DFT results

crystal & case & theory & remark & result \\
\hline
amorphous indium zinc oxide (In:Zn = 1:1 in atomic ratio) with interstitial oxygen & where, in charge state 0, a peroxide bond joins an O lying 2.12 Å from Zn and 2.19 Å from In to an O lying 2.25, 2.34 and 2.55 Å from three In atoms & HSE06 & a learned potential made the glass; not checked against measurements, and a related check on crystals missed; one site in one model; includes a lasting rearrangement of the glass & trap level E$_{t}$ − E$_{v}$ (0/-2) 1.56 eV \\
SiH2(NEt2)2 adsorbed on bare Si(100), with buckled dimers (p(2×2)) & molecular adsorption, coverage 0.42 nm⁻² & r2SCAN+rVV10 & this method missed its lab check; partly dissociated, with a bond stretched by over 18%; at best metastable, as a reacted form is lower in r2SCAN+rVV10 & adsorption energy (negative if bound) -2.66 eV \\
interfacial Si in the Ir(111)/Ti-TiN(111) coincidence interface (Ti-terminated TiN) & solute at the most open of the Ir sites, 1.02 nm² of interface per solute, matching 16:13 surface unit cells, rotated 13.9°, TiN at 0.8% and 0.8% strain & r²SCAN & not checked against measurements; an idealized interface, with no sites tried inside the TiN & dopant or impurity segregation energy, bulk Ir substitutional site as zero (negative if trapped) 0.26 eV \\
gaseous RhF(NH2) & name: amidofluororhodium & r2SCAN-D4//ωB97X-D3(BJ) & not checked against measurements & VDE of the anion 2.08 eV \\
InP & indium-site molybdenum (MoIn), q = +1, 2 unpaired spins, without phonon-carrier scattering & PBEsol (partly with r2SCAN force constants) + T-matrix and Boltzmann transport & the same calculation in r2SCAN missed its lab check on dopants that give free carriers; the defect's scattering is probably a little low; leaves out scattering by the defect's spin or reorientation & number density of defects degrading the 300 K lattice thermal conductivity by 10% 8.1e+18 cm⁻³; number density of defects degrading the 300 K lattice thermal conductivity by 50% 1.3e+20 cm⁻³ \\
zinc-blende GeSi & silicon-site gold (AuSi), modeled as ordered, q = -1 defects at 1E20/cm³, no phonon scattering by electrons or holes & HSE06 (partly with r2SCAN force constants) + T-matrix and Boltzmann transport & the same calculation in r2SCAN missed its lab check on dopants that give free carriers; rough, as its electronic state depends on the k-points; the real, disordered material conducts heat much less well; the force constants are rough & κ$_{lat}$(200 K) 36.0 W/mK; κ$_{lat}$(400 K) 23.3 W/mK; κ$_{lat}$(600 K) 18.5 W/mK \\
CH$_{3}$C(C)CHCC adsorbed on O-precovered Ru(0001) with 11.8 O atoms per nm² & surface cell area 1.02 nm² & RPBE//rev-vdW-DF2 & the same calculation in rev-vdW-DF2 missed its lab check on clean surfaces & ΔE$_{form}$ (ref. CH$_{4}$(g) and H$_{2}$(g)) 9.93 eV; change in adsorbate binding energy from the clean surface (positive = weakened, negative = strengthened) 2.40 eV \\
cleavage of chlorine from surface-bound Ta(CH$_{3}$)Cl, with Ta(CH$_{3}$) and Cl both staying adsorbed, on Al$_{3}$Ta(110) terminated by aluminum & - & rev-vdW-DF2 & - & Ta–Cl distance in the transition state, breaking bond 3.79 angstrom; abs(ν$_{imag}$) at the TS, rigid slab 34 cm-1; net Bader charge on the adsorbate in the activated complex -1.04 e; ΔE$_{ZPE}$‡ for the forward reaction -0.02 eV \\